Computed values

formula & system & functional & remark & result \\
\hline
CH$_2$CNH adsorbed on Al/Cu-terminated η2-CuAl(001) (axes b < c < a) & - & optB88-vdW//rev-vdW-DF2 & the same calculation in rev-vdW-DF2 missed its lab check & adsorption energy (negative if bound) -2.93 eV; formation energy (against CH4(g), NH3(g) and H2(g)) 1.31 eV \\
acetylacetone (enol) adsorbed on fluorinated hexagonal La2O3(0001), with 15.0 F per nm² & intact molecule, surface coverage 0.83 nm^-2 & rev-vdW-DF2//r²SCAN+rVV10 & not checked against measurements; one of several forms of this termination; the surface is metastable, as it has a lower form & adsorption energy (negative if bound) -1.02 eV \\